Calculations on Ag6ZnSb [P4/mmm] with r2SCAN meta-GGA yield an imaginary part of the dielectric constant due to interband transitions at 0.5 eV of 66, an imaginary part of the dielectric constant due to interband transitions at 0.75 eV of 63, an imaginary part of the dielectric constant due to interband transitions at 1 eV of 49, an imaginary part of the dielectric constant due to interband transitions at 1.25 eV of 27, an imaginary part of the dielectric constant due to interband transitions at 1.5 eV of 17 and an imaginary part of the dielectric constant due to interband transitions at 2 eV of 9.8. With r2SCAN meta-GGA, we obtain for Ca4PdPt3 [P4/mmm, tetragonal] an imaginary part of the dielectric constant due to interband transitions at 3 eV of 4.9 and an imaginary part of the dielectric constant due to interband transitions at 5 eV of 3.8. Calculations on Pd2CuBi [P4/mmm] with r2SCAN meta-GGA yield an imaginary part of the dielectric constant due to interband transitions at 3 eV of 11 and an imaginary part of the dielectric constant due to interband transitions at 5 eV of 7.4. With r2SCAN meta-GGA, we obtain for TiPt9Al2 [P4/mmm, tetragonal] an imaginary part of the dielectric constant due to interband transitions at 3 eV of 21 and an imaginary part of the dielectric constant due to interband transitions at 5 eV of 5.7. With r2SCAN meta-GGA, we obtain for MnPt2Zn [I4/mmm, tetragonal] an imaginary part of the dielectric constant due to interband transitions at 0.5 eV of 17, an imaginary part of the dielectric constant due to interband transitions at 0.75 eV of 21, an imaginary part of the dielectric constant due to interband transitions at 1 eV of 51, an imaginary part of the dielectric constant due to interband transitions at 1.25 eV of 52, an imaginary part of the dielectric constant due to interband transitions at 1.5 eV of 36 and an imaginary part of the dielectric constant due to interband transitions at 2 eV of 28. With r2SCAN meta-GGA, we obtain for Y2Cu4GeSi3 [P-4m2, tetragonal] an imaginary part of the dielectric constant due to interband transitions at 3 eV of 14 and an imaginary part of the dielectric constant due to interband transitions at 5 eV of 9.1. Calculations on Ta3NbPt [P2_1/m, monoclinic] with r2SCAN meta-GGA yield an imaginary part of the dielectric constant due to interband transitions at 3 eV of 17 and an imaginary part of the dielectric constant due to interband transitions at 5 eV of 15. With r2SCAN meta-GGA, we obtain for Y4CuPSe2 [P2/m, monoclinic] an imaginary part of the dielectric constant due to interband transitions at 0.5 eV of 46, an imaginary part of the dielectric constant due to interband transitions at 0.75 eV of 33, an imaginary part of the dielectric constant due to interband transitions at 1 eV of 20, an imaginary part of the dielectric constant due to interband transitions at 1.25 eV of 11, an imaginary part of the dielectric constant due to interband transitions at 1.5 eV of 8.5 and an imaginary part of the dielectric constant due to interband transitions at 2 eV of 4.5. With r2SCAN meta-GGA, we obtain for LuCr2Si2 [I4/mmm, tetragonal] an imaginary part of the dielectric constant due to interband transitions at 0.5 eV of 7.8, an imaginary part of the dielectric constant due to interband transitions at 0.75 eV of 27, an imaginary part of the dielectric constant due to interband transitions at 1 eV of 25, an imaginary part of the dielectric constant due to interband transitions at 1.25 eV of 18, an imaginary part of the dielectric constant due to interband transitions at 1.5 eV of 13 and an imaginary part of the dielectric constant due to interband transitions at 2 eV of 26. Calculations on BaPtSn2 [R-3m, rhombohedral] with r2SCAN meta-GGA yield an imaginary part of the dielectric constant due to interband transitions at 3 eV of 11 and an imaginary part of the dielectric constant due to interband transitions at 5 eV of 7.2. With r2SCAN meta-GGA, we obtain for BaPdSi [P2_13, cubic] an imaginary part of the dielectric constant due to interband transitions at 0.5 eV of 27, an imaginary part of the dielectric constant due to interband transitions at 0.75 eV of 27, an imaginary part of the dielectric constant due to interband transitions at 1 eV of 25, an imaginary part of the dielectric constant due to interband transitions at 1.25 eV of 23, an imaginary part of the dielectric constant due to interband transitions at 1.5 eV of 15 and an imaginary part of the dielectric constant due to interband transitions at 2 eV of 18. With r2SCAN meta-GGA, we obtain for Sc6As2P3S [C2/m, monoclinic] an imaginary part of the dielectric constant due to interband transitions at 0.5 eV of 1.1, an imaginary part of the dielectric constant due to interband transitions at 0.75 eV of 1.9, an imaginary part of the dielectric constant due to interband transitions at 1 eV of 3.9, an imaginary part of the dielectric constant due to interband transitions at 1.25 eV of 7.7, an imaginary part of the dielectric constant due to interband transitions at 1.5 eV of 9.3 and an imaginary part of the dielectric constant due to interband transitions at 2 eV of 11.